DFT results

According to DFT (PBEsol), a Rb<sub>3</sub>As<sub>2</sub>(110) slab (C2/c) (slab thickness = 18.9 Å) has a density of states within about 0.2 eV of the Fermi level of 0.929 states/eV per atom.
According to r2SCAN+SOC, an Ag<sub>3</sub>Pt(11-20) slab (R-3m) (slab thickness = 5.6 Å) has a density of states within about 0.2 eV of the Fermi level of 0.469 states/eV per atom.
According to hybrid DFT (HSE06), a (101) film of Ag<sub>2</sub>RhMg<sub>3</sub> (approximately 9 Å thick, indexed in the ordered unit cell, with Cd on the outermost Ag sites) (remark: doubtful) has a density of states within about 0.2 eV of the Fermi level of 0.290 states/eV per atom.
At the DFT-LDA level, the (10-11) surface of PdCu2Sn4 (R-3m) (3.7 Å film) shows a density of states within about 0.2 eV of the Fermi level of 0.518 states/eV per atom.
According to hybrid DFT (HSE06), the (001) surface of Ba2Sr8Mg (C2/m) (8.7 Å film) has a density of states within about 0.2 eV of the Fermi level of 1.171 states/eV per atom.
According to MS0, a VHfGe(001) slab (P4/nmm) (slab thickness = 14.4 Å) has a density of states within about 0.2 eV of the Fermi level of 0.949 states/eV per atom.
According to hybrid DFT (HSE06), an Ag<sub>5</sub>La<sub>4</sub>Ca(110) slab (P4/mmm) (slab thickness = 10.5 Å) has a density of states within about 0.2 eV of the Fermi level of 0.754 states/eV per atom.
According to DFT (PBEsol), a GaPdF<sub>6</sub>(010) slab (P-1) (slab thickness = 11.2 Å) has a density of states within about 0.2 eV of the Fermi level of 0.487 states/eV per atom.
At the vdW-DF3-opt2 level, a (110) film of NiFeTi<sub>4</sub> (thickness ~8 Å, Cu replacing the outermost Fe atoms) shows a density of states within about 0.2 eV of the Fermi level of 1.064 states/eV per atom.
At the DFT (r2SCAN) level, 1T-palladium diselenide shows a density of states within about 0.2 eV of the Fermi level of 0.377 states/eV per atom and a mean Fermi velocity of 4.976 10⁵ m/s.
At the DFT (r2SCAN) level, AlCu<sub>4</sub>Ag<sub>2</sub> (R3m) shows a density of states within about 0.2 eV of the Fermi level of 0.287 states/eV per atom.
At the DFT-LDA level, a CuNiCo(110) slab (P4mm) (slab thickness = 6.9 Å) shows a density of states within about 0.2 eV of the Fermi level of 1.330 states/eV per atom, a spin polarisation near the Fermi level of -73.39 % and a largest spin moment on one atom of 1.839 μB.
At the DFT-LDA level, an Al<sub>3</sub>Ga<sub>2</sub>O<sub>8</sub>(100) slab (C2/m) (slab thickness = 4.5 Å) shows a density of states within about 0.2 eV of the Fermi level of 0.748 states/eV per atom.
At the AM05 level, a (10-10) film of In<sub>2</sub>La<sub>3</sub>Ge (approximately 9 Å thick, indexed in the ordered unit cell, with Al on the outermost In sites) shows a density of states within about 0.2 eV of the Fermi level of 0.861 states/eV per atom.
According to DFT-LDA, Rh4Ni (Immm) has a density of states within about 0.2 eV of the Fermi level of 1.505 states/eV per atom.
According to DFT-LDA, the (001) surface of Ca4Sn2N (I41/amd) (21.5 Å film) has a density of states within about 0.2 eV of the Fermi level of 0.557 states/eV per atom.
At the DFT (PBEsol) level, AuPt<sub>2</sub>Fe (R-3m) shows a density of states within about 0.2 eV of the Fermi level of 0.646 states/eV per atom, a mean Fermi velocity of 5.703 10⁵ m/s, a spin polarisation near the Fermi level of -36.84 %, a shear modulus (Hill average) of 65.33 GPa, a Young's modulus (Hill average) of 178.6 GPa and an elastic constant C11 of 368.1 GPa.
At the DFT (PBEsol) level, LaYAgCu (F-43m) shows a density of states within about 0.2 eV of the Fermi level of 0.838 states/eV per atom, a mean Fermi velocity of 3.569 10⁵ m/s, a shear modulus (Hill average) of 21.39 GPa, a Young's modulus (Hill average) of 58.02 GPa, an elastic constant C11 of 91.24 GPa and an elastic constant C12 of 55.37 GPa.
At the r2SCAN+rVV10 level, an In<sub>2</sub>Ni<sub>6</sub>N(111) slab (Fm-3m) (slab thickness = 8.7 Å) shows a density of states within about 0.2 eV of the Fermi level of 0.696 states/eV per atom.
According to DFT (PBEsol), the (100) surface of CaLa2Ru (C2/m) (18.8 Å film) has a density of states within about 0.2 eV of the Fermi level of 0.779 states/eV per atom.
At the r2SCAN+SOC level, the (100) surface of SrCu2As2 (P4/nmm) (4.2 Å film) shows a density of states within about 0.2 eV of the Fermi level of 0.400 states/eV per atom.
According to vdW-DF-C09, a CuSc<sub>3</sub>Mg<sub>3</sub>Ge<sub>2</sub>(10-10) slab (P-62m) (slab thickness = 18.1 Å) has a density of states within about 0.2 eV of the Fermi level of 0.453 states/eV per atom.
At the SCAN+rVV10 level, a (100) film of NiCaPN (approximately 7 Å thick, indexed in the ordered unit cell, with Pb on the outermost Ca sites) shows a density of states within about 0.2 eV of the Fermi level of 0.407 states/eV per atom.
According to DFT-LDA, AlZn (P4/nmm) (remark: doubtful) has a density of states within about 0.2 eV of the Fermi level of 0.329 states/eV per atom and a mean Fermi velocity of 10.88 10⁵ m/s.
At the r2SCAN+rVV10 level, a SnSc<sub>3</sub>O(100) slab (P4/mbm) (slab thickness = 12.3 Å) shows a density of states within about 0.2 eV of the Fermi level of 0.899 states/eV per atom.
At the SOGGA level, a Fe<sub>2</sub>YGeP(100) slab (I4mm) (slab thickness = 5.8 Å) (remark: doubtful) shows a density of states within about 0.2 eV of the Fermi level of 0.983 states/eV per atom, a spin polarisation near the Fermi level of 5.81 % and a largest spin moment on one atom of 1.674 μB.
According to DFT (PBEsol), the (001) surface of Ti4MnSe8 (F-43m) (10.4 Å film) has a density of states within about 0.2 eV of the Fermi level of 0.483 states/eV per atom, a spin polarisation near the Fermi level of -3.04 % and a largest spin moment on one atom of 3.984 μB.
According to r2SCAN+rVV10, SnAg<sub>3</sub> (P6<sub>3</sub>/mmc) has a density of states within about 0.2 eV of the Fermi level of 0.263 states/eV per atom.
According to r2SCAN+rVV10, the (100) surface of Mg2Rh2Al (P4/mbm) (9.4 Å film) has a density of states within about 0.2 eV of the Fermi level of 0.418 states/eV per atom.
According to HLE17, SnGa<sub>8</sub> (I4/mmm) has a density of states within about 0.2 eV of the Fermi level of 0.391 states/eV per atom.
At the DFT (PBEsol) level, a CoWGe(10-10) slab (P-62m) (slab thickness = 10.4 Å) (remark: doubtful: the cells may differ in a second way, such as a distortion that only some of them made, so their differences needn't come from the stated change) shows a density of states within about 0.2 eV of the Fermi level of 0.871 states/eV per atom, a spin polarisation near the Fermi level of 13.98 % and a largest spin moment on one atom of 0.226 μB.
According to DFT (r2SCAN), the (11-20) surface of PdAuSnBi (P3m1) (8.6 Å film) has a density of states within about 0.2 eV of the Fermi level of 0.475 states/eV per atom.